tetragonal WGeSi (110) [I4mm, no. 107], slab thickness = 9.2 Å
functional: DFT (PBE)
surface energy: 1.93 J/m2

orthorhombic Ba3Al2Si2 (barium aluminum silicide) [Immm, no. 71]
functional: DFT (PBE)
density of states within about 0.2 eV of the Fermi level: 0.481 states/eV per atom

trigonal ordered AlSe0.75S0.25 [P3m1, no. 156], Al_i× defect, cell size N_atoms = 32
functional: HSE06 hybrid DFT
remark: doubtful
net spin moment of the cell: 0.000 μB
largest spin moment on one atom: 0.000 μB

monoclinic nickel phosphorus trisulfide [C2/m, no. 12], atomically thin sheet, 1-layer
functional: DFT-LDA
remark: not the ground state
density of states within about 0.2 eV of the Fermi level: 0.638 states/eV per atom
largest spin moment on one atom: 0.001 μB